First-principles data

A recoil event initiated on the oxygen sublattice of ZnGaInO₄ (layered, Ga/Zn ordered, cell edges b < a < c, bound to 1 Ga and 3 In, 182 atoms in the cell, 0 K, PKA direction [-1 0.49 -0.37] (60° from the nearest bond direction), aimed 0.8 Å wide of the Zn atom 3.7 Å ahead, one 20.6 eV recoil trajectory) was studied in RPBE on r²SCAN geometries (remark: not checked against measurements; may depend on the k-points and the cell's size), where its energy stored in the relaxed damage equals 5.66 eV.

A recoil event initiated on the nitrogen sublattice of BN (hexagonal BN structure, bonded to 3 B, 192-atom cell at 0 K, at r2SCAN+rVV10's lattice, kicked about 3° off [10-10], 57° from pointing at a bonded neighbour, on a line that passes 0.1 Å from the B atom 2.9 Å ahead) was studied in r²SCAN molecular dynamics (remark: not checked against measurements), where its energy stored in the relaxed damage (after a recoil of 32.6 eV) equals 10.12 eV and its energy stored in the relaxed damage (after a recoil of 35.7 eV) equals 9.32 eV.

Within RPBE on r²SCAN geometries, a recoil event initiated on the molybdenum sublattice of MoS₂ (2H, PKA with 6 S neighbours, 150 atoms, T = 0 K, r2SCAN+rVV10 lattice, direction [1 -0.71 -0.29 -0.73], 24° from the closest bond vector, passing 1.0 Å from the S atom 2.2 Å ahead, one run with E_PKA = 20.6 eV) (remark: not checked against measurements; run without spin, though a magnetic state lies lower) is found to have an energy stored in the relaxed damage of 8.50 eV.

A recoiling Al atom in AlSb (space group F-43m) (bonded to 4 Sb, 144-atom cell at 0 K, kicked along [0.34 0.92 -1], 49° from pointing at a bonded neighbour, on a line that passes 1.1 Å from the Al atom 4.2 Å ahead) was studied in r²SCAN molecular dynamics (remark: not checked against measurements), where its energy stored in the relaxed damage (after a recoil of 7.57 eV) equals 4.64 eV and its energy stored in the relaxed damage (after a recoil of 8.29 eV) equals 4.65 eV.

Within r²SCAN molecular dynamics, a recoiling Si atom in SiC (space group P63mc) (4H polytype, on one of the polytype's inequivalent sites, bonded to 4 C, 192-atom cell at 0 K, kicked about 3° off [11-20], 37° from pointing at a bonded neighbour, on a line that passes 0.2 Å from the Si atom 3.1 Å ahead) (remark: not checked against measurements) is found to have an energy stored in the relaxed damage (after a recoil of 56.3 eV) of 11.78 eV and an energy stored in the relaxed damage (after a recoil of 61.6 eV) of 12.03 eV.

A recoil event initiated on the antimony sublattice of Sb₂Te₃ (tetradymite-type (R-3m), 6-fold Te coordination of the PKA, 140 atoms, 0 K, r2SCAN+rVV10 lattice constants, PKA direction [-1 0.39 0.61 0.14] in four-index hexagonal notation, 19° from the nearest PKA→neighbour bond vector, passing 1.0 Å from the Te atom 2.8 Å along its path, one run with E_PKA = 20.6 eV) was studied in DFT-r2SCAN (remark: not checked against measurements), where its energy stored in the relaxed damage equals 1.00 eV.

A recoil event initiated on the nitrogen sublattice of hexagonal GaN (space group P6₃mc) (WZ, PKA coordinated by 4 Ga, 192 atoms, 0 K, [0.45 -1 0.55 0.56] recoil, 32° to a PKA→bonded neighbor vector, impact parameter b = 1.0 Å for Ga 1.6 Å downrange, single run, E_PKA = 15.7 eV) was studied in HSE06 on r²SCAN geometries (remark: not checked against measurements), where its energy stored in the relaxed damage equals 7.42 eV.